Simulation summary

Ba2Mg4Sn3Sb in P-4m2, no. 115 was studied in DFT (r2SCAN), where its absorption cross section per particle volume (C_abs/V) for a small sphere immersed in water, 400 to 700 nm equals 11 μm²/μm³ and its absorption cross section per particle volume (C_abs/V) for a small sphere immersed in water, 700 to 1350 nm equals 8.2 μm²/μm³.
Within r2SCAN+rVV10, Ra3USe7 in Imm2, no. 44 is found to have a net magnetization of 0.00 μB per atom.
LaHfSn in P4/nmm, no. 129 was studied in DFT (r2SCAN), where its volume equals 28.8 Å3/atom.
LiV2O4 in R-3m was studied in r2SCAN+U, where its R at λ = 450 nm equals 13 %, its R at λ = 550 nm equals 8 %, its R at λ = 633 nm equals 4 % and its R at λ = 650 nm equals 6 %.
Within DFT (r2SCAN), La2Pd4Ga3Al in P-4m2, no. 115 is found to have a CIELAB lightness L* of 81, a CIELAB a* (+ red, − green) of -2, a b* of 13 and a chroma (C*ab) of 13.
PaPuO4 in I41/amd was studied in r2SCAN+U, where its O-site Vzz equals 0.86 ×10²¹ V/m², its EFG asymmetry parameter η at the O site equals 0.75, its O NQCC (absolute value) equals 0.529 MHz and its highest NQR transition frequency for O equals 0.146 MHz.
LaNiO3 in Pnma was studied in r2SCAN+U, where its Js equals 0.20 T and its spin polarization at the Fermi level equals 100 %.
Within DFT (r2SCAN), Sr5Au4Ge in P4/mmm, no. 123 is found to have an Au 5d electron count per atom (filled states) of 9.9, an occupied Au 5d band centre relative to EF of -4.58 eV, a Ge 4s electron count per atom (filled states) of 1.8, an occupied Ge 4s band centre relative to EF of -7.89 eV, a Ge 4p electron count per atom (filled states) of 3.7 and an occupied Ge 4p band centre relative to EF of -1.48 eV.
Within r2SCAN+U+rVV10, LiTl2VBr6 in P-1, no. 2 is found to have a me* of 9.20 m₀.
La2GaSi3 in Imm2, no. 44 was studied in DFT (r2SCAN), where its Ga 4p electron count per atom (filled states) equals 2.2, its occupied Ga 4p band centre relative to EF equals -3.39 eV, its Si 3p electron count per atom (filled states) equals 2.8 and its occupied Si 3p band centre relative to EF equals -3.62 eV.
Co2FeO4 in Imma, no. 74 was studied in r2SCAN+U shifted to the HSE06 gap, where its calculated absorption onset energy minus bandgap equals 0.90 eV, its direct optical absorption onset E_onset at 10 μm⁻¹ equals 3.54 eV, its α at 589 nm (direct transitions only) equals 0.00 per μm and its ideal solar cell efficiency η (thickness L = 0.5 μm, direct absorption) equals 2.3 %.
Within DFT (r2SCAN), La2Ni4Al5 in Fmmm, no. 69 is found to have an E_f of -0.53 eV atom⁻¹.